DFT (r2SCAN) gives a carbon-for-silicon substitution (C(Si)) in orthorhombic TiSi2 in No. 70 (lattice parameters ordered a < b < c) (remark: not checked against measurements; only metastable, as the same atoms are lower as a pair) a formation energy relative to the most stable C site in the extreme Si-rich limit, where a native defect has zero formation energy of 2.36 eV.